Calculated properties

Task: estimate the GGA-PBEsol result for Sc7SnO12 (C2, no. 5) (far pair).
Answer: binding energy Eb of the defect pair (negative for attraction) -0.959 eV